DFT results

* Ca2Co2GeC in Immm: DFT-r2SCAN ρ × λ (worst axis) 467 ×10⁻¹⁶ Ω m²
* CuCoF7 in Imma: r2SCAN+U nearest-neighbour bond length d(Co–F) 1.68 angstrom, nearest-neighbour bond length d(Cu–F) 1.88 angstrom
* VNi5Pt2 in Pbam: DFT-r2SCAN plasma frequency 3.30 eV, rms band velocity at the Fermi level 1.98 ×10⁵ m/s, ρλ 11.6 ×10⁻¹⁶ Ω m², minimum plasma frequency 2.82 eV, largest principal plasma frequency 3.63 eV, ρ0λ along the best axis 9.08 ×10⁻¹⁶ Ω m²
* Pd8InAl2 in C2/m: DFT-r2SCAN atomic volume 15.1 Å³ per atom
* La3YO6 in Ia-3: DFT-r2SCAN electron effective mass 0.69 m_e
* cubic FeS2: DFT-HSE06 calculated direct gap Eg^dir 2.23 eV, calculated band gap in the presence of spin-orbit coupling 2.23 eV
* TlRuO4Cl in C2/m: DFT-HSE06 calculated direct gap Eg^dir 1.47 eV, calculated band gap in the presence of spin-orbit coupling 1.43 eV, calculated direct band gap with SOC 1.48 eV
* CuCrS2 in R3m: DFT-r2SCAN me* in the ab plane 1.6 m_e, effective electron mass in the c direction 44 m_e
* Cu3O3F in P-1: DFT-r2SCAN electron mass 25° off the [1−10] direction 1.3 m_e, electron mass 16° off the [10−1] direction 2.2 m_e, electron mass 7° off the [110] direction 2.9 m_e
* Na10Be4Si4O17 in P-43m: DFT-r2SCAN principal EFG component Vzz at the Be site 0.196 ×10²¹ V/m², η of the EFG at Be 0.00, unsigned quadrupole coupling constant (QCC) of Be 0.251 MHz, frequency of the uppermost Be NQR line 0.126 MHz, principal EFG component Vzz at the Si site -2.18 ×10²¹ V/m², η of the EFG at Si 0.00
* Ta2CuZn3 in P6_3/mmc: DFT-r2SCAN ε1 at 633 nm -5.3, imaginary permittivity ε″ at 633 nm 17
* TbAl3Cl12 in P3_112: r2SCAN+rVV10 stiffness coefficient c11 13.3 GPa, stiffness coefficient c12 8.7 GPa, stiffness coefficient c13 4.4 GPa, stiffness coefficient c33 14.8 GPa, stiffness coefficient c44 2.9 GPa, stiffness coefficient c15 -0.2 GPa
* V3Mn4Fe in P4/mmm: DFT-r2SCAN log-log slope of magnetic moment versus volume 1.68, modulus of hydrostatic compression 89.0 GPa
* MgFe4(PO4)4 in Pm: r2SCAN+U electron effective mass 41.00 m_e
* LaTa2Ir2 in I4/mmm: DFT-r2SCAN ε1 at 633 nm 6.9, imaginary permittivity ε″ at 633 nm 21
* 6R-PbI2: r2SCAN shifted to the HSE06 gap + SOC long-wavelength refractive index 2.55, electronic dielectric constant 6.52, n(589 nm) 2.96, long-wavelength refractive-index anisotropy 0.086, birefringence (λ = 589 nm) 0.259, lowest photon energy with direct absorption coefficient α_dir ≥ 1 μm⁻¹ 2.12 eV; vs experiment: PbI2 (2H, P-3m1): electronic permittivity = 6.1 (in the basal plane); PbI2 (P-3m1): refractive index = 2.7